First-principles data

| Formula | Space group | Theory | Absorption of a small sphere in water (400 to 700 nm) [μm²/μm³] | Absorption of a small sphere in water (700 to 1350 nm) [μm²/μm³] |
|---|---|---|---|---|
| Zr4Zn2In5 | P2/m | r2SCAN meta-GGA | 12 | 4.3 |
| ScCoNiSn | F-43m, No. 216 | r2SCAN meta-GGA | 13 | 2.6 |